{"formula": "barium oxide (BaO3)", "sg": "#41", "xc": "PBEsol", "calculated band gap [eV]": 2.33}
{"formula": "zinc tin selenide (Zn2SnSe4)", "sg": "#121", "xc": "GW (G0W0@HSE06)", "calculated band gap [eV]": 2.53}
{"formula": "ordered Sn0.0625Ge0.75Si0.1875", "sg": "#156", "xc": "HISS", "calculated band gap [eV]": 0.55}
{"formula": "barium cadmium telluride (Ba4CdTe5)", "sg": "#139", "xc": "DD-RSH-CAM", "calculated band gap [eV]": 1.65}